Relaxed structures from a DFT study of the etch step (*O)SiCl3 + HCl(g) → *OH + SiCl4(g) (HCl breaking the last Si-O back bond; once the site has reacted with 2 HCl) on α-cristobalite SiO2(101) with 4.9 single silanols per nm²

They can include metastable forms, forms that only their symmetry keeps from distorting, and reference structures, such as a clean host or a free molecule. Many lattices were held, and may come from another functional. Learned potentials proposed many of the starting structures, and made any amorphous part.

A slab (18 H, 63 O and 31 Si atoms), relaxed in r2SCAN+rVV10 with the first 40 atoms held:
112
Lattice="12.8567 0 0 -2.0524 12.6918 0 0 0 25" pbc="T T F"
H 7.08 2.814 6
H 3.353 5.987 6
H -0.375 9.16 6
H 8.755 12.333 6
H 1.73 0.184 6.474
H 10.859 3.357 6.474
H 7.132 6.53 6.474
H 3.405 9.703 6.474
O 5.86 1.102 7.332
O 2.133 4.275 7.332
O 11.262 7.448 7.332
O 7.535 10.621 7.332
Si 6.589 2.542 7.355
Si 2.862 5.715 7.355
Si -0.866 8.888 7.355
Si 8.264 12.061 7.355
Si 2.254 0.295 7.843
O 9.267 0.518 7.774
Si 11.383 3.467 7.843
O 5.539 3.691 7.774
Si 7.656 6.64 7.843
O 1.812 6.864 7.774
Si 3.929 9.813 7.843
O 10.941 10.037 7.774
O 0 2.816 7.898
O 9.129 5.989 7.898
O 5.402 9.162 7.898
O 1.675 12.335 7.898
Si 5.232 0.017 8.345
O 2.383 1.84 8.29
Si 1.505 3.19 8.345
O 11.512 5.013 8.29
Si 10.634 6.363 8.345
O 7.785 8.186 8.29
Si 6.907 9.536 8.345
O 4.058 11.358 8.29
O 7.806 2.577 8.414
O 4.078 5.75 8.414
O 0.351 8.923 8.414
O 9.481 12.096 8.414
Si 9.107 1.718 8.854
O 10.408 2.672 8.865
Si 5.378 4.892 8.851
O 6.678 5.85 8.862
Si 1.65 8.065 8.854
O 2.953 9.022 8.865
Si 10.776 11.238 8.851
O -0.772 12.188 8.866
O 1.538 3.859 9.81
O 10.669 7.048 9.804
O 6.946 10.146 9.834
O 5.263 0.609 9.851
O 5.199 4.299 10.343
O 10.533 10.687 10.348
O 8.918 1.129 10.358
O 1.451 7.502 10.356
H 5.519 12.043 10.985
O 0.083 2.216 11.226
Si 0.857 3.638 11.249
O 9.032 5.554 11.188
Si 9.943 6.887 11.229
Si 4.55 0.442 11.293
O 5.381 8.61 11.345
Si 6.218 9.988 11.269
O 1.653 11.749 11.303
O 5.193 11.246 11.429
O 3.582 1.711 11.545
O 9.001 8.155 11.539
O -0.172 4.845 11.557
Si 9.43 1.538 11.865
Si 5.669 4.559 11.873
Si 1.894 7.72 11.901
Si 11.011 10.919 11.877
O 9.624 3.144 11.961
O 7.144 3.951 12.145
O -0.398 10.233 12.075
O 10.863 0.869 12.177
O 5.763 6.138 12.184
O 3.357 7.102 12.169
O -1.679 12.486 12.229
Si 8.686 4.416 12.29
O 1.984 9.289 12.285
Si 12.428 1.189 12.378
O 2.015 3.674 12.381
O 11.086 6.807 12.374
Si 4.904 7.488 12.424
O 7.357 10.035 12.413
Si 1.131 10.656 12.376
O 5.65 0.465 12.497
H 4.133 12.34 12.522
Si 3.339 2.806 12.718
Si -0.444 5.944 12.716
Si 8.697 9.196 12.745
H 7.442 1.198 12.85
O 4.616 3.792 12.835
O 0.818 6.949 12.837
O 8.38 0.972 12.943
O 9.949 10.216 12.873
O -0.148 1.871 13.833
O 8.966 5 13.783
O 1.311 11.362 13.835
O 5.092 8.036 13.934
H 0.77 1.83 14.142
O 2.979 2.054 14.119
H 9.888 4.967 14.082
O -0.809 5.193 14.116
O 8.369 8.404 14.127
H 5.994 8.208 14.233
H 3.462 1.242 14.317
H -0.417 4.324 14.272
H 8.768 7.538 14.267
H 1.282 10.792 14.608
